First-principles data

Q: What does r2SCAN meta-GGA give for TiV5 in Cmmm?
A: The volume per atom is 13.9 Å³/atom.

Task: estimate the PET-OMat-S (machine-learned potential) result for a neutral vacancy on the Co sublattice (VCo) (next to 6 Te) in Co3Te4 in R-3m (28-site supercell, μ_Co at the Co-rich limit) (remark: doubtful: it includes the strain energy of another functional's geometry).
Answer: formation energy E_f 1.47 eV

Task: estimate the OFR2 result for a Lu-on-Sc substitution (LuSc) in Sc3Ir2Ga3 in P31m (on 1 of 9 sublattice sites).
Answer: density of electronic states g(E) within roughly 0.4 eV on either side of the Fermi level 0.597 states/eV per atom

Q: What does SG4 give for K6Na6BiSb3 in Cm?
A: The computed electronic band gap is 0.22 eV.

Task: estimate the DFT (PBEsol) result for In substituting for Mg (site 2 of 3) in Mg3HgZn2S6 in Cm (1 in 9).
Answer: substitution energy 2.80 eV

Task: estimate the r2SCAN meta-GGA result for a neutral Sb-on-P antisite defect (SbP) (site 5 of 7) in ordered In0.875Ga0.125P0.875Sb0.125 in Cm (32-atom supercell, elemental reference states).
Answer: formation energy E_f 0.81 eV

Task: estimate the PET-OMat-S (machine-learned potential) result for an YCu4Al2(1 0 1) slab in I4/mmm (slab thickness = 7.9 Å).
Answer: surface energy γ 1.41 J/m2

Q: What does DFT (PBEsol) give for a (0001) film of Ir (about 13 Å thick)?
A: The density of electronic states g(E) within roughly 0.2 eV on either side of the Fermi level is 1.214 states/eV per atom.

Q: What does r2SCAN+D3(BJ) give for Rh substituting for Zr in 1T-ZrTe2 in P-3m1 (1 in 9)?
A: The substitution energy is 2.66 eV.

Task: estimate the DFT (PBEsol) result for a neutral Zr vacancy in Zr4GaSi in I422 (24-atom cell, from the pure elements).
Answer: formation energy E_f 4.07 eV

Q: What does DFT (PBEsol) give for IrRh5Sn8 in P-1?
A: The mass density is 10.02 g/cc, the mean nearest-neighbour distance is 2.656 Å, the unit-cell parameter a is 6.640 Å, the lattice parameter b is 6.774 Å, the c lattice constant is 6.779 Å and the average nearest-neighbor distance around Rh (CN = 8) is 2.737 Å.

Q: What does PET-MAD-S 1.6 (machine-learned potential) give for an ordered InP0.8As0.2(11-20) slab in R-3m (slab thickness = 3.9 Å)?
A: The surface energy γ is 0.50 J/m2.

Task: estimate the HSE06+D3(BJ) result for a sheet of ThOI2 in R3m (4-layer).
Answer: computed electronic band gap 2.43 eV

Task: estimate the DFT (PBEsol) result for Nb substituting for Zr in Hf3ZrC2S2 in P3m1 (1 in 4).
Answer: density of electronic states g(E) within roughly 0.4 eV on either side of the Fermi level 0.247 states/eV per atom

Task: estimate the PET-MAD-S 1.6 (machine-learned potential) result for a neutral Zr-on-Pd antisite defect (ZrPd) (next to 8 Pd and 4 Zr) in ZrPd6Bi in P4/mmm (32-atom supercell, elemental reference states).
Answer: formation energy E_f 0.84 eV

Q: What does DFT (PBEsol) give for an As-on-Si substitution (AsSi) (next to 4 Mo, 2 Si and 4 Ti) in Ti4Mo2Si5 in C2/c (on 1 of 20 sublattice sites)?
A: The substitution energy is 0.66 eV.

Task: estimate the PET-OMat-S (machine-learned potential) result for Mg2Pd5Al in Pbam.
Answer: lowest optical-branch frequency at the BZ center (negative for an imaginary mode) 53.71 cm-1

Task: estimate the r2SCAN meta-GGA result for a neutral Ti vacancy (site 1 of 4) in Ti4Pt4GeSi3 in R3m (36-atom cell).
Answer: mean radial displacement of the defect's first coordination shell (positive outward) -0.061 Å and greatest distance moved by any host atom 0.081 Å

Q: What does HSE06 hybrid DFT give for Y2VAsO8 in I-4m2?
A: The formation enthalpy is -2.88 eV per atom.

Task: estimate the PET-OMat-S (machine-learned potential) result for ordered Ta0.5Nb0.5N in P-62m (remark: without LO-TO splitting).
Answer: highest phonon wavenumber at q = 0 (without LO–TO splitting) 648 cm-1

Q: What does DFT-LDA give for a sheet of Ca2HgBr6 in C2/m (1-layer-thick film)?
A: The conduction band minimum below the vacuum level is 5.13 eV.

Task: estimate the WC result for the (110) surface of CuSnSb in F-43m (9.1 Å film).
Answer: workfunction 4.49 eV

Task: estimate the DFT (PBEsol) result for a neutral Ni-on-Pt antisite (site 2 of 4) in TiPt4Ni3Si8 in Pm (32-atom cell).
Answer: density of electronic states g(E) within roughly 0.4 eV on either side of the Fermi level 0.422 states/eV per atom

Task: estimate the HSE06 hybrid DFT result for a calcium fluorotitanate(0 0 1) slab in Fm-3m (slab thickness = 4.1 Å).
Answer: valence band maximum below the vacuum level 10.55 eV

Q: What does PET-MAD-S 1.6 (machine-learned potential) give for Ca2Mg3ZnIn in P-1?
A: The vt (polycrystal) is 2.496 km s⁻¹ and the θD^el is 279.8 K.

Task: estimate the EAM (force field) result for Ti5CuNi2 in I4/mmm (remark: doubtful: the cell and its end members may not have kept one structure).
Answer: alloy formation enthalpy from the Im-3m parent compounds Ti5Ni3 and Ti5Cu3 0.467 meV/atom

Q: What does HSE06 hybrid DFT give for a neutral native Au interstitial (Au_i) in ZrAu3 in Pmmn (32-site supercell, μ_Zr at the Zr-rich limit) (remark: doubtful: it includes the strain energy of another functional's geometry)?
A: The formation energy E_f is 4.62 eV.

Q: What does rVV10 give for a Pb-on-Sn substitution (Pb_Sn) (next to 3 S and 3 Se) in ordered VSnS2.5Se1.5 in Pm (on 1 of 4 sublattice sites) (remark: doubtful: the cells may differ in a second way, such as a distortion that only some of them made, so their differences needn't come from the stated change)?
A: The density of electronic states g(E) within roughly 0.4 eV on either side of the Fermi level is 0.547 states/eV per atom, the spin polarisation near the Fermi level is 24.61 %, the net spin magnetisation per cell is 1.81 μ_B and the maximum local spin moment is 0.919 μ_B.

Task: estimate the r2SCAN+D3(BJ) result for a neutral Mo-on-Ti antisite defect (MoTi) in TiMo3S6Se2 in Pmm2 (48-atom host supercell).
Answer: density of electronic states g(E) within roughly 0.4 eV on either side of the Fermi level 0.248 states/eV per atom

Q: What does HSE06 hybrid DFT give for a (0001) film of Ru2Co5 (t_film ≈ 14 Å, surface ∥ parent {111}_cubic, outermost Ru → Fe)?
A: The magnetic moment is 2.26 μB/atom.

Q: What does r2SCAN meta-GGA give for Pd substituting for Rh in CrRh in P4/mmm (1 in 16)?
A: The unit-cell parameter a is 2.626 Å, the c lattice constant is 3.666 Å, the mean distance between the dopant and its 12 nearest neighbours is 2.647 Å and the lattice volume change on a per-atom basis is 0.286 %.

Q: What does r2SCAN+SOC give for Sn substituting for Ge (site 2 of 5) in Ge5Si in P21 (1 in 20)?
A: The computed HOMO-LUMO gap is 0.122 eV.